formula  case  theory  remark  result
amorphous mixed oxide of indium, gallium and zinc in the atomic proportions 3:1:1  In atom (bonded to 4 O; to 5 O without the defect; 2.43 Å from the defect) at an O vacancy (charge 0; the missing O was bonded to 4 In; nearest metals In at 1.8 Å, In at 2.1 Å, In at 2.4 Å, In at 2.6 Å and In at 3.8 Å)  LAK on r²SCAN geometries  such values missed their lab check, which had only other elements; a learned potential made the glass  C_Q (e²qQ/h) of ¹¹⁵In -317 MHz
amorphous InZnO_x (In/Zn = 1/1)  In atom (bonded to 5 O at 2.05 to 2.44 Å), defect-free, melt-quenched sample 7  r²SCAN with semicore states  such values missed their lab check, which had only other elements; a learned potential made the glass  C_Q (e²qQ/h) of ¹¹⁵In 207 MHz
amorphous InZnO_x (In/Zn = 2/1)  In atom (bonded to 5 O; to 6 O without the defect; 2.10 Å from the defect) at an O vacancy with one H 3.1 Å away (charge -1; as H on metal; the missing O was bonded to 3 In; the metals nearest to the vacant site are In at 1.5 Å, In at 2.1 Å, In at 2.4 Å, Zn at 2.4 Å and In at 3.6 Å)  r2SCAN  such values missed their lab check, which had only other elements; a learned potential made the glass; it may ionize in a larger cell; metals trap two of the electrons, and in HSE06 such forms are almost never as stable as charge +1; includes a lasting rearrangement of the glass  C_Q (e²qQ/h) of ¹¹⁵In -275 MHz; η (EFG) 0.80
amorphous mixed oxide of indium, gallium and zinc in the atomic proportions 3:2:1  In atom (bonded to 5 O; to 6 O without the defect; 2.77 Å from the defect) at an O vacancy holding one H (charge -1; as H on metal; the missing O was bonded to 2 In and 2 Ga; nearest metals Ga at 1.6 Å, In at 2.1 Å, Ga at 2.2 Å, In at 2.8 Å and Zn at 3.4 Å)  r2SCAN  such values missed their lab check, which had only other elements; a learned potential made the glass; it may ionize in a larger cell; metals trap two of the electrons, and in HSE06 such forms are almost never as stable as charge +1  C_Q (e²qQ/h) of ¹¹⁵In 274 MHz; η (EFG) 0.11
amorphous In-Zn oxide (In:Zn = 5:1)  In atom (bonded to 5 O; 3.51 Å from the defect) at interstitial H (charge -1; as H on metal; nearest metals In at 1.8 Å, In at 1.9 Å, In at 3.0 Å, In at 3.5 Å and Zn at 3.6 Å)  LAK on r²SCAN geometries  such values missed their lab check, which had only other elements; a learned potential made the glass; usually not the lowest form at this charge  C_Q (e²qQ/h) of ¹¹⁵In 220 MHz
amorphous InGaO_x (In/Ga = 2/1)  In atom (bonded to 6 O at 2.08 to 2.42 Å), defect-free, melt-quenched sample 8  LAK on r²SCAN geometries  such values missed their lab check, which had only other elements; a learned potential made the glass  C_Q (e²qQ/h) of ¹¹⁵In 292 MHz
amorphous mixed oxide of indium, gallium and zinc in the atomic proportions 4:1:1  In atom (bonded to 6 O; 3.91 Å from the defect) at an O vacancy holding two H (charge +2; as one H on metal and a hydroxyl; the missing O was bonded to 4 In; nearest metals In at 2.1 Å, In at 2.3 Å, In at 2.5 Å, In at 2.6 Å and Ga at 3.3 Å)  r2SCAN  such values missed their lab check, which had only other elements; a learned potential made the glass  C_Q (e²qQ/h) of ¹¹⁵In -214 MHz; η (EFG) 0.49
amorphous mixed oxide of indium, gallium and zinc in the atomic proportions 10:1:1  In atom (bonded to 6 O; 2.95 Å from the defect) at interstitial H (charge +1; as a hydroxyl; nearest metals In at 2.8 Å, In at 2.9 Å, In at 2.9 Å, In at 3.0 Å and In at 3.0 Å)  HSE06 on r²SCAN geometries  such values missed their lab check, which had only other elements; a learned potential made the glass; includes a lasting rearrangement of the glass  C_Q (e²qQ/h) of ¹¹⁵In 123 MHz